DFT results

| crystal | symmetry | system | method | remark | result |
|---|---|---|---|---|---|
| wurtzite CdS | P6₃mc, #186 | W at the Cd position | DD-RSH-CAM | spin-orbit coupling matters here, and is left out; not converged with the cell's size; less sure for a partly filled d or f shell | charge-state transition level (+1/0) referenced to the VBM 2.76 eV; donor ionization energy (+1/0) 0.05 eV |
| baddeleyite-type HfO₂ | - | Ti at the Hf position, most stable geometry for each charge state | HSE06 | not checked against measurements | charge-state transition level (+1/0) referenced to the VBM 0.32 eV; rate of change with pressure of E_T − E_V for the (+1/0) level 0 meV/GPa; rate of change with pressure of E_C − E_T for the (+1/0) level 0 meV/GPa |
| 4H-SiC | - | Sb at the C position, Wyckoff 2b site, 4-fold coordinated by Si, mean neighbour distance 1.88 Å | r2SCAN with HSE06 band edges | may be too deep; the host's gap may be too narrow; only probably shallow; this method missed its lab check | charge-state transition level (+1/0) referenced to the VBM 3.03 eV; donor ionization energy (+1/0) 0.11 eV |
| zinc-blende BN | - | As at the B position | r2SCAN with HSE06 band edges | an unsure finite-size correction; the host's gap may be too narrow | charge-state transition level (+2/+1) referenced to the VBM 3.98 eV; charge-state transition level (+2/+1) under the CBM 1.81 eV |
| free-standing 1T-HfSe₂ monolayer with W at the Hf site | - | - | dielectric-dependent range-separated hybrid r2SCAN | a charge is only barely stable; such values missed their lab check | charge-state transition level (+2/+1) referenced to the VBM 0.06 eV; charge-state transition level (+2/+1) under the CBM 1.99 eV; absolute (+2/+1) transition level (vacuum level = 0) -6.43 eV |
| substitutional Zn on the Sn site in a freestanding puckered SnS monolayer | - | - | HSE06 | depends on the cell's size; the defect holds the carrier little better than the perfect sheet does; one charge is never the lowest in HSE06 (negative U); such values missed their lab check | charge-state transition level (+1/0) referenced to the VBM -0.09 eV; donor ionization energy (+1/0) 2.32 eV; absolute (+1/0) transition level (vacuum level = 0) -5.30 eV |
| 2H-MoSe₂ | P6₃/mmc, #194 | Zn at the Mo position | DD-RSH-CAM | - | charge-state transition level (-1/-2) referenced to the VBM 1.07 eV; charge-state transition level (-1/-2) under the CBM 0.31 eV |
| tetragonal ZrO₂ | P4₂/nmc, #137 | Mg at the Zr position | r2SCAN with HSE06 band edges | the host's gap may be too narrow; the carriers probably lie mostly on the host's atoms | charge-state transition level (+2/0) referenced to the VBM 0.84 eV; charge-state transition level (+2/0) under the CBM 4.87 eV; charge-state transition level (0/-2) referenced to the VBM 1.55 eV; charge-state transition level (0/-2) under the CBM 4.16 eV |
| 2H-WS2 | P63/mmc | interstitial Si | DD-RSH-CAM | a lower state may be missing; this method missed its lab check | charge-state transition level (+2/+1) referenced to the VBM 0.87 eV; charge-state transition level (+2/+1) under the CBM 0.75 eV |
| platinum interstitial embedded in the layer of an unsupported 1T-PtSe₂ monolayer | - | - | HSE06 | the same atoms are lower as another defect; such values missed their lab check | charge-state transition level (+1/0) referenced to the VBM 0.37 eV; donor ionization energy (+1/0) 1.61 eV; absolute (+1/0) transition level (vacuum level = 0) -5.76 eV; acceptor ionization energy (0/-1) 1.57 eV; charge-state transition level (0/-1) under the CBM 0.41 eV; absolute (0/-1) transition level (vacuum level = 0) -4.56 eV |
| a vacancy of Mo in free-standing monolayer MoS2 (2H) under 4% biaxial tension | - | - | rev-vdW-DF2 | such values missed their lab check | charge-state transition level (+1/0) referenced to the VBM -0.31 eV; donor ionization energy (+1/0) 1.22 eV; absolute (+1/0) transition level (vacuum level = 0) -6.25 eV; acceptor ionization energy (0/-1) 0.40 eV; charge-state transition level (0/-1) under the CBM 0.50 eV; absolute (0/-1) transition level (vacuum level = 0) -5.54 eV |
| β-Si₃N₄ | - | P interstitial defect | DD-RSH-CAM | a lower state may be missing; this method missed its lab check | charge-state transition level (+2/+1) referenced to the VBM 2.25 eV; charge-state transition level (+2/+1) under the CBM 4.63 eV; charge-state transition level (+1/0) referenced to the VBM 3.08 eV; donor ionization energy (+1/0) 3.80 eV; acceptor ionization energy (0/-1) 3.79 eV; charge-state transition level (0/-1) under the CBM 3.10 eV |